Within rev-vdW-DF2, the dissociation of adsorbed HCHO into adsorbed CH2 and O on CH2CHCH2-precovered Rh(111) (3.0 CH2CHCH2 per nm²) (surface cell area 1.01 nm²) (remark: this method missed its lab check on clean surfaces' barriers; any barrier to entering the layer is left out) is found to have a transition-state energy relative to the gas-phase reactant of 0.00 eV.

Within rev-vdW-DF2, the reaction MoOCl4* → MoOCl3* + Cl* on Mo(321) precovered with 5.4 Si per nm² (1.11 nm² cell) (remark: this method missed its lab check on clean surfaces' barriers; further bonds break past the saddle) is found to have a transition-state energy relative to the gas-phase reactant of -4.27 eV and a change in apparent activation energy relative to the clean surface, both measured from the gas phase of 2.52 eV.

Within rev-vdW-DF2, the reaction Ru(cod)(CO)3* → Ru(cyclo[CCH2CH2CHCHCH2CH2CH])(CO)3* + H* on Ru(0001) precovered with 10.1 H per nm² (1.59 nm² cell, cod: 1,5-cyclooctadiene) (remark: this method missed its lab check on clean surfaces' barriers; the barrier may be far too high, as the path may not begin at the reactant's lowest pose; the search may have missed a lower arrangement of the layer; only an estimate, as no saddle converged) is found to have a transition-state energy relative to the gas-phase reactant of -2.99 eV and a change in apparent activation energy relative to the clean surface, both measured from the gas phase of 0.76 eV.

Within RPBE//rev-vdW-DF2, HCOOH(ads) → COOH(ads) + H(ads) on Ir(111) with 1.9 nm⁻² of preadsorbed hexafluoroacetylacetonate (1.61 nm² cell, hfac: hexafluoroacetylacetonate) (remark: any barrier to entering the layer is left out) is found to have a transition-state energy relative to the gas-phase reactant of 1.04 eV.

Within r2SCAN+rVV10//rev-vdW-DF2, the SiHCl3* → SiHCl2* + Cl* step on TaSi2(10-12) with Si termination and 7.9 Cl per nm² preadsorbed (surface cell area 1.53 nm²) (remark: the same calculation in rev-vdW-DF2 missed its lab check on clean surfaces' barriers; the layer has a lower arrangement that the search missed; the surface itself rearranges; counts from the reactant's rearranged layer; the top may be too high, as its layer is in a higher form than the reactant's; may include a further rebuilding of the surface) is found to have a transition-state energy relative to the gas-phase reactant of 1.93 eV.